Simulation summary

Ba3N (P63/mcm), Sr-for-Ba substitution (Sr_Ba), 1 in 18 / PET-OMAD-S (machine-learned potential) / substitutional energy: -0.15 eV